Computed values

[GGA-PBEsol] CdHg2SeTe2 (space group P3m1), Sb substituting for Se, 1 in 4 (remark: doubtful): net spin magnetic moment per cell = 0.204 μ_B, maximum local spin moment = 0.019 μ_B
[GGA-PBE] Cd₂SnGeO₆ (space group R3), substitutional Bi impurity at the Ge site, 1 in every 4 substituted (remark: doubtful): net spin magnetic moment per cell = 0.481 μ_B, maximum local spin moment = 0.049 μ_B
[RPBE] TiSi2O6 (space group C2), P substituting for O (site 3 of 3), 16.7% P: net spin magnetic moment per cell = 1 μ_B, maximum local spin moment = 0.302 μ_B
[GGA-PBEsol] Na2CaOF2 (space group P4/mmm), Ag substituting for Ca, under +1% of biaxial strain in the (001) plane (on the ordered crystal's own axes), 1 in 4 (remark: doubtful): net spin magnetic moment per cell = 0.999 μ_B